Computed values

rev-vdW-DF2 predicts that HCl on Cl/Mo(321) at an Cl precoverage of 9.0 atoms/nm² (supercell area of 1.11 nm²) (remark: this method missed its lab check on clean surfaces; an adsorbed state may be short-lived; it binds differently on the clean surface) has a ΔΔE_ads vs. clean surface (positive = weaker binding) of 0.20 eV. rev-vdW-DF2 gives AlH(CH3)2 adsorbed on Al-terminated θ-CuAl2(001) precovered with 2.2 acac per nm² (1.83 nm² cell, acac: acetylacetonate) (remark: this method missed its lab check on clean surfaces; the surface itself rearranges; the layer rearranges into a lower form than its reference; the clean surface's cell may differ in width) a ΔΔE_ads vs. clean surface (positive = weaker binding) of 0.11 eV. RPBE//rev-vdW-DF2 gives NH-precovered Rh(111) (3.8 NH per nm²) with adsorbed Rh(CH<sub>2</sub>CHCH<sub>2</sub>)<sub>3</sub> (supercell area of 1.57 nm²) (remark: the same calculation in rev-vdW-DF2 missed its lab check on clean surfaces; it may split as it lands; it binds differently on the clean surface) a ΔΔE_ads vs. clean surface (positive = weaker binding) of 0.41 eV. rev-vdW-DF2 gives AlCl3 adsorbed on Al-terminated RuAl(100) precovered with 3.1 (Cp) per nm² (supercell area of 1.61 nm²) (remark: this method missed its lab check on clean surfaces; an adsorbed state may be short-lived; the clean surface's cell may differ in width; it binds differently on the clean surface) a ΔΔE_ads vs. clean surface (positive = weaker binding) of 1.31 eV. RPBE//rev-vdW-DF2 predicts that HCOO adsorbed on Ru(0001) precovered with 0.6 cymene per nm² (1.59 nm² cell, cymene: p-cymene) (remark: the same calculation in rev-vdW-DF2 missed its lab check on clean surfaces; the clean surface's cell may differ in width) has a ΔΔE_ads vs. clean surface (positive = weaker binding) of 0.05 eV. optB88-vdW//rev-vdW-DF2 gives HCl on Cl/Ir(111) at an Cl precoverage of 7.8 atoms/nm² (supercell area of 1.03 nm²) (remark: the same calculation in rev-vdW-DF2 missed its lab check on clean surfaces; the search may have missed a lower arrangement of the layer; it binds differently on the clean surface) a ΔΔE_ads vs. clean surface (positive = weaker binding) of 0.02 eV. RPBE//rev-vdW-DF2 gives Si2H6 adsorbed on Ni/Si-terminated NiSi(111) precovered with 2.6 Si per nm² (1.16 nm² cell) (remark: the same calculation in rev-vdW-DF2 missed its lab check on clean surfaces; an adsorbed state may be short-lived; it binds differently on the clean surface) a ΔΔE_ads vs. clean surface (positive = weaker binding) of -0.15 eV.